Calculated properties

crystal	symmetry	case	functional	result	expt.
monoclinic N4Si2Zr	Pm	neutral Si interstitial (Si(i)), 28-atom cell	HSE06@PBE	calculated largest energy gap near the Fermi level 1.224 eV; calculated E_LUMO − E_HOMO 0.697 eV	-
FeB-type SiTi	Pnma	Ta atom occupying a Ti lattice site (Ta(Ti)), 12.5% Ta	DFT-PBE	a-axis length 6.521 angstrom; unit-cell parameter b 3.660 angstrom; c 5.016 angstrom; ⟨dNN⟩ (dopant site, 7-fold coordination) 2.649 angstrom; atomic volume change ΔΩ/Ω0 0.258 %	-
rhombohedral C2NbTa	R-3m	-	DFT-PBE	volume per atom 11 A^3/atom	-
rock salt HfN	Fm-3m	-	DFT-PBE	Poisson's ratio νH in the Hill approximation 0.259; longitudinal sound speed in the polycrystalline material 5.916 km/s; aggregate shear-wave velocity VS 3.375 km/s; Debye characteristic temperature from elastic data 491.7 K	Poisson's ratio = 0.25 (cubic), Debye temperature = 421 K (calorimetric)